crystal, space group, theory, remark, net moment [μB per atom]
W8In5O20, "P2_1/c, no. 14", r2SCAN, the magnetic order is undecided, 0.02
HgLi4S3, "C2/m, no. 12", HSEsol, -, 0.00
AlC, C2/m, r2SCAN+rVV10, -, 0.00
NiTeO4, "Pnc2, no. 30", PBE0, -, 0.00
LaBiRuO5, P-1, r2SCAN+rVV10, -, 0.00
Sn3AlBa, "P-3, no. 147", r2SCAN, -, 0.00
Mo3CrRh12, P-6m2, r2SCAN, -, 0.00
TiTbLa2O6, "Cmc2_1, no. 36", r2SCAN+U, 4f moments left out; the magnetic order is undecided, 0.10
AlGa2Ho4Si2, "Amm2, no. 38", r2SCAN, 4f moments left out; the magnetic order is undecided, 0.01
VBeCsS3, "Cmcm, no. 63", r2SCAN, -, 0.00
CuMgMnPtSe4, P3m1, r2SCAN+rVV10, -, 0.00
Cd4AsSe2I, "I-42m, no. 121", r2SCAN+rVV10, -, 0.00
RbNaMn2P2, P4/nmm, r2SCAN+rVV10, -, 0.00
SrBC2, "P2_1/c, no. 14", r2SCAN+rVV10, -, 0.00
Ni4SrSi, "P4_2/mnm, no. 136", r2SCAN, -, 0.00
MoTa2Si2N6, "P6_3/mmc, no. 194", r2SCAN, -, 0.00